Simulation summary

## Hf3ZrTaS10 [P3m1], neutral S vacancy (site 5 of 10), 45-atom cell
HISS results
density of states within about 0.4 eV of the Fermi level: 0.272 states/eV per atom